Calculated properties

formula  functional  remark  result
tetragonal CdZnTe2(100) [zincblende (110)] with a β-TeO3(11-20) overlayer  r²SCAN+rVV10  -  work of separation 1.38 J/m²; shortest distance across 1.87 Å; interface dipole 1.86 eV
fcc Cu(100) with a WC-type MoP(10-10) overlayer  r²SCAN+rVV10  -  work of separation 3.03 J/m²; shortest distance across 2.21 Å; contact potential 0.73 eV
cubic HfO2(111) with a cubic PtSn2(111) overlayer  r²SCAN+rVV10  this method failed a lab check: work of separation  work of separation 0.43 J/m²
rhombohedral NiBr2(0001) with a rhombohedral Ca2Pt3O8(0001) overlayer  r²SCAN+rVV10  -  work of separation 0.42 J/m²; shortest distance across 3.18 Å; interface dipole -1.34 eV
Ag(111) in contact with V-terminated V3Si(001)  r²SCAN+rVV10  -  work of separation 2.31 J/m²; work of adhesion (at most twice the metal's surface energy) 2.31 J/m²; contact angle 30 degrees; spacing 1.74 Å
orthorhombic MoO3(100) with a cubic RhSi(110) overlayer  r²SCAN+rVV10  this method failed a lab check: work of separation  work of separation 1.18 J/m²
tetragonal BaTe3(001) with a tetragonal PtS(101) overlayer  r²SCAN+rVV10  -  work of separation 1.10 J/m²; shortest distance across 2.55 Å; interface dipole -0.13 eV
monoclinic Cu2GeSe3(010) with a rhombohedral Ti5Al2C3(0001) overlayer  r²SCAN+rVV10  this method failed a lab check: work of separation  work of separation 3.40 J/m²
Pb(111) in contact with baddeleyite-structured ZrO2(111)  r²SCAN+rVV10  this method failed a lab check: a work of adhesion's change between two substrates  work of separation 0.43 J/m²; work of adhesion (at most twice the metal's surface energy) 0.43 J/m²; contact angle 95 degrees
half-Heusler YNiSb(110) with a cubic HfO2(110) overlayer  r²SCAN+rVV10  -  work of separation 1.96 J/m²; shortest distance across 2.07 Å; interface dipole -1.18 eV
Fd-3m Ti2C(100) on Pm-3m CuAu3(100)  r²SCAN+rVV10  -  work of separation 3.33 J/m²; shortest distance across 1.93 Å; contact potential -1.20 eV
Pb(001) in contact with Ta2O5(110)  r²SCAN+rVV10  this method failed a lab check: a work of adhesion's change between two substrates  work of separation 0.54 J/m²; work of adhesion (at most twice the metal's surface energy) 0.54 J/m²; contact angle 80 degrees